| Compound | Symmetry | System | Method | Result | measured |
|---|---|---|---|---|---|
| Cu2 Ga1 Rh1 | P4/mmm | +3% axial strain along [110] at fixed cross-section | DFT-HSE06 | frequency of the lowest Γ-point optical mode (negative values denote imaginary frequencies) 136.0 1/cm | - |
| Pb1 S1 Se1 Sn1 | P2/m | -1.5% axial strain along [100] at fixed cross-section | PET-OMat-S (machine-learned potential) | ΔE vs. the undeformed cell 1.516 meV per atom; uniaxial stress (tension positive) -1.193 GPa | - |
| fluorite-type SrCl2 | Fm-3m | - | HSE06+D3 | computed bandgap 6.64 eV | band gap 7.5 eV |
| Ag1 Cd1 Sc2 | P4/mmm | in the unit cell of CdY2Ag | MS2 | electronic density of states near the Fermi level (within about 0.2 eV) 0.846 states/eV per atom; mean Fermi velocity ⟨v_F⟩ 3.662 10⁵ m/s | - |
| NaSrIrH6 | P3m1 | - | DFT-r2SCAN | atomic volume 11.3 Å3/atom | - |
| Rh1 Sb1 V1 | F-43m | at a pressure of 2.5 GPa | SCAN | net spin moment 0.33 Bohr magnetons per atom | - |
| C1 Pb1 Si1 | Cm | - | DFT-PBEsol | E_f 0.64 eV atom⁻¹ | - |
| Cu1 Ge2 O6 Sn1 | R3 | - | rVV10 | frequency of the lowest Γ-point optical mode (negative values denote imaginary frequencies) 87.88 1/cm | - |
| Al1 C1 O1 Y1 | P63mc | - | DFT-r2SCAN | frequency of the lowest Γ-point optical mode (negative values denote imaginary frequencies) 105.7 1/cm; lattice thermal conductivity (κ_xx + κ_yy + κ_zz)/3 at room temperature 20.95 W m⁻¹ K⁻¹; basal-plane (⊥ c) lattice thermal conductivity at room temperature 20.96 W m⁻¹ K⁻¹; direction-averaged lattice contribution to the thermal conductivity at room temperature with every element isotopically pure 20.96 W m⁻¹ K⁻¹ | - |
| La4 Ni1 Pt3 Si4 | C2 | at a pressure of 0.5 GPa | r²SCAN+rVV10+SOC | electronic density of states near the Fermi level (within about 0.4 eV) 0.639 states/eV per atom | - |
| Al5 As6 In1 | C222 | - | DFT-r2SCAN | m_h* (harmonic average over directions) 0.249 m_e | - |
| chalcopyrite magnesium silicon arsenide | I-42d | - | DFT-r2SCAN | arithmetic mean of the Voigt and Reuss shear moduli 32.60 GPa; Hill-averaged Young's modulus 84.03 GPa; stiffness matrix element C11 106.7 GPa; stiffness matrix element C12 46.20 GPa; stiffness matrix element C13 54.62 GPa; stiffness matrix element C33 77.60 GPa | - |
| Cd1 Cu2 S2 Si1 Te2 | C2 | +1% strain applied along the [001] axis | DFT-r2SCAN | atomic volume 23.3 Å3/atom | - |
| Al1 Li1 Si1 | F-43m | - | PET-OMAD-S (machine-learned potential) | ν_H 0.197; longitudinal wave velocity of the polycrystalline aggregate 8.188 km s⁻¹; polycrystalline transverse sound velocity 5.029 km s⁻¹; Debye temperature from elastic constants 641.4 K | - |
| Rb2ZnI3Cl | Immm | - | SevenNet-l3i5 (machine-learned potential) | E_f -1.26 eV atom⁻¹ | - |
| Ga1 In1 Zn1 | P4/nmm | - | rev-vdW-DF2 | electronic density of states near the Fermi level (within about 0.2 eV) 0.395 states/eV per atom | - |